First-principles data

Compound	Symmetry	Case	Theory	Result
In3GaSe4	Cm	Al substituting for In (site 3 of 3), 1 in 12	HSE06+D3(BJ)	computed largest energy gap near the Fermi level 1.359 eV; computed E_gap (HOMO-LUMO) 1.359 eV
NiPtCu6	P4/mmm, No. 123	-	DFT-LDA	density of states within about 0.4 eV of the Fermi energy 0.622 states/eV per atom